Calculated properties

Crystal  Case  Functional  Remark  Enthalpy of mixing from the two-dimensional end members PtSe<sub>2</sub> and PtS<sub>2</sub> of the same structure type [meV atom⁻¹]
Pt<sub>3</sub>Se<sub>4</sub>S<sub>2</sub>  2D slab  PW91  doubtful: it includes the strain energy of another functional's geometry  3.712